| compound | space group | case | theory | d_max from O to its first coordination shell [Å] | strain averaged over the two transverse directions [%] |
|---|---|---|---|---|---|
| lithium palladium oxide Li₂PdO₂ | No. 71 | uniaxial [010] strain of -2.25% | PBEsol | 2.047 | 0.457 |